First-principles data

baddeleyite-type HfO2, C_O, C relaxed away from the three-coordinate oxygen site, resembling a vacancy–interstitial complex, +4 charge state
functional: r2SCAN meta-GGA
d(C–O) for the 4th closest O atom among the neighbours of C and of its initial site: 2.79 Å
radial force constant for the 4th shortest C–O contact (counting O atoms neighbouring C or its unrelaxed site): 0.8 eV/Å²
d(C–O) for the 5th closest O atom among the neighbours of C and of its initial site: 2.80 Å
radial force constant for the 5th shortest C–O contact (counting O atoms neighbouring C or its unrelaxed site): 1.3 eV/Å²

bixbyite In2O3 (Ia-3), C_O, relaxed off-site C, interstitial–vacancy-like configuration, defect charge +4
functional: HSE06 hybrid DFT
shortest C–O distance among the neighbors of C and of its initial site: 1.27 Å
C–O distance for the 2nd nearest O atom among the neighbors of C and of its initial site: 1.29 Å
shortest C–In distance among the neighbors of C and of its initial site: 2.24 Å
C–In distance for the 2nd nearest In atom among the neighbors of C and of its initial site: 2.63 Å
carbon–indium separation (3rd closest In atom neighbouring C or its initial position): 2.98 Å
d(C–In) for the 4th closest In atom among the neighbours of C and of its initial site: 3.19 Å